Computed values

According to r2SCAN+rVV10, Cs₂Tl₄Se₃ (#2) has a shear modulus of elasticity of 7 GPa and a tensile modulus of 19 GPa.

According to PBE, rutile-type iridium oxide has a shear modulus of elasticity of 104 GPa and a tensile modulus of 275 GPa.

At the r2SCAN level, CoBe₃ (#139) shows a shear modulus of elasticity of 90.4 GPa and a tensile modulus of 227 GPa.

According to PBE, C14 HfMn₂ has a shear modulus of elasticity of 35.2 GPa and a tensile modulus of 99 GPa.

At the PBE level, β-beryllium oxide shows a shear modulus of elasticity of 130 GPa and a tensile modulus of 320 GPa. In experiments on BeO (P63mc), the Young's modulus is 345 GPa (sintered ceramic). In experiments on BeO (wurtzite, P63mc), the shear modulus is 167 GPa.

According to r2SCAN, LuNi₄B (#191) has a shear modulus of elasticity of 86.7 GPa and a tensile modulus of 225 GPa.

At the r2SCAN+U level, NiAlCrO4 (P4122) shows a shear modulus of elasticity of 103 GPa and a tensile modulus of 268 GPa.

According to r2SCAN, Sr₄Bi₂O (#139) (no spin) has a shear modulus of elasticity of 29 GPa and a tensile modulus of 70 GPa.